Simulation summary

Task: estimate the r²SCAN+rVV10 result for Cs3Ag2HgCl9 (space group P-3m1).
Answer: Vzz(Hg) -0.92 ×10²¹ V/m², Hg quadrupolar asymmetry parameter ηQ 0.00, magnitude of CQ(Hg) 8.59 MHz and highest NQR transition frequency for Hg 4.30 MHz

Task: estimate the r2SCAN meta-GGA result for LaIrB (space group Cmce, No. 64).
Answer: Vzz(Ir) 42.6 ×10²¹ V/m² and Ir quadrupolar asymmetry parameter ηQ 0.98